With PBEsol+SOC, we obtain for FeCN2 [Cmcm] a calculated energy gap of 0.0 eV.

With PET-OMat-S (machine-learned potential), we obtain for intermetallic Na2AuBi [Cmcm] an E_f of -0.4 eV/atom.

With PBEsol, we obtain for Ba2TlPCl2 [P-6m2] (-0.75% uniaxial strain along [1-100]) (remark: without LO-TO splitting) a highest Γ-point phonon frequency of 249 1/cm.

Calculations on ScMnNS [P4/mmm] with r2SCAN yield a reflectivity at 589 nm of 23.81 %, a RI at 589 nm of 2.714, a k at 589 nm of 0.674, a RI at 193 nm of 2.006 and a k at 193 nm of 1.810.

With TM, we obtain for Ag2HgSiSe2Te2 [Pm] (remark: doubtful: it includes the strain energy of another functional's geometry) a total-energy difference E − E(ordered Fmm2) of -4.667 meV atom⁻¹.

With DD-r2SCANH, we obtain for CH3GeNO [Pnma] (at 4 GPa) a calculated minimum vertical band gap of 8.347 eV.

With PET-OMat-S (machine-learned potential), we obtain for intermetallic Y3Co2Zn [P4/mmm] a bulk modulus B of 69 GPa.

With MS1, we obtain for intermetallic Co2AgNi2Al5 [Amm2] a magnetic moment of 0.2 μB/atom.